Calculated properties

Task: estimate the GGA-PBE result for CaAl2Si2-type BaCd2As2.
Answer: crystal density 6.03 g cm⁻³, energy relative to competing phases -74 meV per atom and E_coh 2.52 eV per atom

Q: What does r2SCAN+rVV10 give for AcTe2S (Cmcm)?
A: The crystal density is 7.03 g cm⁻³, the energy relative to competing phases is -33 meV per atom, the E_coh is 4.48 eV per atom and the DOS at the Fermi level is 0.16 per eV per atom.

Task: estimate the r2SCAN+rVV10 result for AuNbI6 (P-31c).
Answer: crystal density 6.35 g cm⁻³, energy relative to competing phases 74 meV per atom and E_coh 2.74 eV per atom

Task: estimate the r²SCAN result for inverse Heusler Fe2CoSi.
Answer: crystal density 7.65 g cm⁻³, energy relative to competing phases 8 meV per atom, E_coh 5.00 eV per atom and DOS at the Fermi level 0.56 per eV per atom

Task: estimate the GGA-PBE result for CePt2Al2 (P4/nmm).
Answer: crystal density 10.15 g cm⁻³, energy relative to competing phases -24 meV per atom, E_coh 5.53 eV per atom and DOS at the Fermi level 1.11 per eV per atom

Task: estimate the r²SCAN result for Be4SiN4 (P-4m2).
Answer: crystal density 2.97 g cm⁻³ and E_coh 5.55 eV per atom

Q: What does r²SCAN give for IrAgPb (Pnma)?
A: The crystal density is 14.22 g cm⁻³, the E_coh is 3.90 eV per atom and the DOS at the Fermi level is 0.46 per eV per atom.

Q: What does GGA-PBE give for ZrTaIr2 (P4/mmm)?
A: The crystal density is 16.01 g cm⁻³, the E_coh is 7.92 eV per atom and the DOS at the Fermi level is 0.85 per eV per atom.

Q: What does r2SCAN+U give for FeSnF6 (P-1)?
A: The crystal density is 4.36 g cm⁻³ and the energy relative to competing phases is -47 meV per atom.

Q: What does r2SCAN+rVV10 give for NaTl2O2F3 (R-3m)?
A: The crystal density is 6.74 g cm⁻³, the energy relative to competing phases is 156 meV per atom and the E_coh is 3.46 eV per atom.

Task: estimate the GGA-PBE result for KNaFe2O4 (C2221).
Answer: crystal density 3.21 g cm⁻³, energy relative to competing phases 18 meV per atom and E_coh 4.54 eV per atom

As measured, Cu2S (phase not stated) has a cohesive energy of 3.55 eV per atom (heats of formation). As measured, Cu2S (rhombic, P21/c) has a density of 5.6 g/cm³ (288 to 298 K).
Q: What does r2SCAN+rVV10 give for Cu2S (P-3m1)?
A: The crystal density is 6.33 g cm⁻³, the energy relative to competing phases is 278 meV per atom, the E_coh is 3.72 eV per atom and the DOS at the Fermi level is 0.28 per eV per atom.

Task: estimate the r²SCAN result for Ba3CoFe2O9 (R-3m).
Answer: crystal density 6.30 g cm⁻³, E_coh 5.23 eV per atom and DOS at the Fermi level 0.21 per eV per atom

Q: What does r2SCAN+U give for PrCrO4 (I41/amd)?
A: The crystal density is 4.85 g cm⁻³ and the energy relative to competing phases is 0 meV per atom.

Task: estimate the r2SCAN+rVV10 result for Cs2GeN2 (C2/m) (no spin).
Answer: crystal density 5.20 g cm⁻³ and E_coh 3.26 eV per atom

Task: estimate the r²SCAN result for BaPbTeO6 (P312).
Answer: crystal density 6.29 g cm⁻³, energy relative to competing phases -27 meV per atom and E_coh 4.33 eV per atom